amorphous HfO2 between Ti3AlC(001) electrodes, Al atom (bonded to 1 H at 1.78 Å, 1 O at 1.97 Å and 4 Ti at 2.74 to 2.88 Å; bonded to the added H; in the electrode's outer plane) at interstitial H (0.9 Å outside the electrode's outer plane) in a stack / r2SCAN ΔSCF (remark: atoms' shifts narrowly missed their lab check; one small model of the interface; the stack's own moments are left out; the frozen core made Al's shifts 12% off in test molecules) / core-level Al 2p binding-energy shift (relative to the mean line inside the electrode without the defect): 0.67 eV
4H-SiC, Al substitutional on Si paired with a Cl substitutional on C, 4H polytype, charge +2, on the Si site with 4 C at 1.88 to 1.89 Å and the C site with 4 Si at 1.89 Å, atom: Al with 3 C at 1.91 Å and 1 Cl at 2.38 Å, part of the defect / PBEsol ΔSCF on r2SCAN geometries (remark: such values missed their lab check, which had only other elements) / core-level Al 2p binding-energy shift (relative to Al on Si's site at charge -1): 1.88 eV
amorphous Al2O3 between TiN(001) electrodes with 5.2 more O per nm², Al atom (bonded to 4 O at 1.73 to 1.98 Å; 2.1 Å from the defect's centre; 3.6 Å into the amorphous Al2O3 from the electrode's outer plane) at an O vacancy (2.1 Å into the amorphous Al2O3 from the electrode's outer plane) in a stack / PBEsol ΔSCF on r2SCAN geometries (remark: atoms' shifts narrowly missed their lab check; one small model of the interface; the stack has a lower, rebuilt form; the shift's zero is unsure by a few tenths of an eV; the frozen core made Al's shifts 12% off in test molecules) / core-level Al 2p binding-energy shift (relative to the mean line 3 to 5.5 Å from the metal in the amorphous Al2O3 without the defect): 0.82 eV / initial-state part of the Al 2p shift (relative to the mean line 3 to 5.5 Å from the metal in the amorphous Al2O3 without the defect): 1.24 eV / final-state (screening) part of the Al 2p shift (relative to the mean line 3 to 5.5 Å from the metal in the amorphous Al2O3 without the defect): -0.42 eV
amorphous InGaZn4O7 capped with amorphous Al2O3, Al atom (bonded to 5 O at 1.80 to 1.92 Å; 2.3 Å from the defect's centre; 2.1 Å into the amorphous Al2O3 from the interface) at an O vacancy with added F (charge +1; 2.1 Å into the amorphous Al2O3 from the interface) in a stack / PBEsol ΔSCF on HSE06 geometries (remark: atoms' shifts narrowly missed their lab check; one small model of the interface; the frozen core made Al's shifts 12% off in test molecules) / core-level Al 2p binding-energy shift (relative to the mean line inside the amorphous Al2O3 without the defect): 0.09 eV / initial-state part of the Al 2p shift (relative to the mean line inside the amorphous Al2O3 without the defect): 0.20 eV / final-state (screening) part of the Al 2p shift (relative to the mean line inside the amorphous Al2O3 without the defect): -0.11 eV
rhombohedral perovskite LaAlO3, N substitutional on O paired with a vacancy on the O sublattice, charge +1, atom: Al with 4 O at 1.79 to 1.91 Å and 1 N at 1.86 Å, 1.9 Å from the defect / r2SCAN ΔSCF (remark: such values missed their lab check, which had only other elements) / core-level Al 2p binding-energy shift (relative to the perfect crystal): -0.41 eV / initial-state part of the Al 2p shift (relative to the perfect crystal): -0.26 eV / final-state (screening) part of the Al 2p shift (relative to the perfect crystal): -0.15 eV
zinc-blende AlAs, C substitutional on As paired with interstitial H, charge 0, atom: Al with 1 C at 2.02 Å and 3 As at 2.48 to 2.53 Å, 2.0 Å from the defect / r2SCAN ΔSCF (remark: such values missed their lab check, which had only other elements; one k-point can split like atoms by about 0.3 eV) / core-level Al 2p binding-energy shift (relative to the perfect crystal): -0.07 eV / initial-state part of the Al 2p shift (relative to the perfect crystal): -0.19 eV / final-state (screening) part of the Al 2p shift (relative to the perfect crystal): 0.12 eV
Al2O3 on GaN(0001), Al atom (bonded to 5 O at 1.81 to 1.92 Å; 2.3 Å from the defect's centre; 4.4 Å into the amorphous Al2O3 from the interface at the Ga face (0001) of GaN) at interstitial H (charge +1; 5.3 Å into the amorphous Al2O3 from the interface at the N face (000-1) of GaN) in a stack / HSE06 ΔSCF (remark: atoms' shifts narrowly missed their lab check; one small model of the interface; the glass has partly ordered; includes a wider rearrangement of the stack; the frozen core made Al's shifts 12% off in test molecules) / core-level Al 2p binding-energy shift (relative to the same atom without the defect): 0.16 eV